Si0.5Ge0.5(100) surface in which each Si–Ge dimer has OH on Si and H on Ge, with the OH alternating between the two sides of the row, reaction O-H* + MoO2Cl2 → O-MoOCl2(OH)*, 10 Pa gas pressure, 1.22 nm² cell by transition-state theory on optB88-vdW//r2SCAN+rVV10 (remark: r2SCAN+rVV10 missed its lab check on sticking probabilities; a lower, reacted state exists; one random arrangement of the alloy; the product can fall back, so it assumes a further step that takes 1 s; with estimated vibrations) -> log10 of the net turnover frequency in s⁻¹ at 150 °C, neglecting competing reactions -1.4, log10 of the net turnover frequency in s⁻¹ at 250 °C, neglecting competing reactions -3.8, log10 of the net turnover frequency in s⁻¹ at 350 °C, neglecting competing reactions -5.5, log10 of the net turnover frequency in s⁻¹ at 450 °C, neglecting competing reactions -6.7
TiN(111), with a full layer of O in the places of the next N, and H on one O in three, reaction O-H* + Zr(NMe2)4 → O-Zr(NMe2)3* + HNMe2 (with further changes of bonds; Zr(NMe2)4 = tetrakis(dimethylamido)zirconium), 0.93 nm² cell, gas at 10 Pa by transition-state theory on rev-vdW-DF2//r2SCAN+rVV10 (remark: this method missed its lab check on sticking probabilities; a lower, reacted state exists; an upper limit; no saddle was found; other bonds change too) -> log10 of the net turnover frequency in s⁻¹ at 150 °C, neglecting competing reactions 4.2, log10 of the net turnover frequency in s⁻¹ at 250 °C, neglecting competing reactions 4.1, log10 of the net turnover frequency in s⁻¹ at 350 °C, neglecting competing reactions 4.1, log10 of the net turnover frequency in s⁻¹ at 450 °C, neglecting competing reactions 4.1
a-HfO2 with a surface OH coverage of 6.7 per nm², reaction C2F3O2* + H2O → CF3COOH + OH* at a full inhibitor layer of CF3COOH (bound by CF3COOH + OH* → C2O2F3* + H2O; 4.2 per nm²), in-plane cell area 1.19 nm² by r2SCAN+rVV10 (remark: one patch of a glass that a learned potential made) -> Bader net atomic charge of the reacting H at the saddle point 0.66 e
bare Co(0001), H2O adsorbed on a full inhibitor layer of acetic acid (bound by AcOH → C2H3O2* + ½ H2; 6.8 per nm²), 1.47 nm² cell by r2SCAN+rVV10 (remark: this method missed its lab check on layers' densities and losses) -> adsorption energy of the intact molecule, negative when bound -0.65 eV
Al2O3 (amorphous, 7.2 surface F per nm²), MoCl5 adsorbed on a full inhibitor layer of aniline (bound by aniline → aniline*; 0.9 per nm²), in-plane cell area 1.11 nm² by HSE06-D3(BJ)//r2SCAN+rVV10 (remark: not checked against measurements; includes a rearrangement of the surface; one patch of a glass that a learned potential made; the slab has a lower form) -> adsorption energy of the intact molecule, negative when bound -1.13 eV
bare c-TaN(100) (distorted), reaction butanal → C4H7O* + H* (by C-H scission, on the surface's metal atoms), 10 Pa gas pressure, 1.54 nm² cell by transition-state theory on rev-vdW-DF2//r2SCAN+rVV10 (remark: this method missed its lab check on sticking probabilities; a bond of the adsorbed molecule is much longer than in the gas; a lower path may exist; a structure isn't fully relaxed; assumes that the H is carried off; its electronic state is in doubt; the ideal slab's distortion is peculiar to this cell; with estimated vibrations) -> log10 of the net turnover frequency in s⁻¹ at 150 °C, neglecting competing reactions 2.8, log10 of the net turnover frequency in s⁻¹ at 250 °C, neglecting competing reactions 4.3, log10 of the net turnover frequency in s⁻¹ at 350 °C, neglecting competing reactions 4.4, log10 of the net turnover frequency in s⁻¹ at 450 °C, neglecting competing reactions 4.4
bare Cu(111), reaction Ru(tmm)(CO)3 → Ru(tmm)(CO)2* + CO* (Ru(tmm)(CO)3 = tricarbonyl(trimethylenemethane)ruthenium) at a full inhibitor layer of methanesulfonic acid (bound by MeSO3H → CH3SO3* + ½ H2; 5.4 per nm²), less one molecule per cell,, 1.48 nm² cell, gas at 10 Pa by transition-state theory on optB88-vdW//r2SCAN+rVV10 (remark: not checked against measurements; from a constrained structure, not a true saddle; the inhibitors move aside, over an unknown barrier; the reference layer relaxed to a lower form; with estimated vibrations) -> base-10 logarithm of the unimolecular rate constant from the adsorbed state in s⁻¹ at 250 °C -8.7
disordered RuO2 layer on Ru(0001), with 3.8 OH per nm² (a model of ruthenium's native oxide), reaction O-H* + MoO2Br2 → O-MoOBr2(OH)*, 1.57 nm² cell by rev-vdW-DF2//r2SCAN+rVV10 (remark: not checked against measurements; its electronic state is in doubt; one patch of a glass that a learned potential made; other bonds change too) -> reaction energy from the separated reactants to the adsorbed products -0.88 eV